First-principles data

Pca2_1 ZrO2 (011) slab in vacuum (8 cation layers), polar axis along c, under -1.5% biaxial strain, 1 OH⁻ adsorbed on the positive surface and 1 H⁺ on the negative surface per 37 Å² cell by HSE06 on r²SCAN+rVV10 geometries (remark: not checked against measurements; sensitive to the arrangement of H; the k-mesh can miss a band edge) → ionisation energy (polarization's positive face) 7.64 eV, ionisation energy (polarization's negative face) 6.59 eV, electron affinity (polarization's positive face) 2.66 eV, electron affinity (polarization's negative face) 1.61 eV, calculated band gap (counting any surface states) 4.97 eV
Pca2_1 HfO2 (100) slab in vacuum (6 cation layers), biaxially strained by -3%, bare surfaces, polar axis [001] by r²SCAN+rVV10 (remark: the same calculation in HSE06 missed its lab check; the k-mesh can miss a band edge) → ionisation energy (from the bulk band edge, mean of both faces) 8.17 eV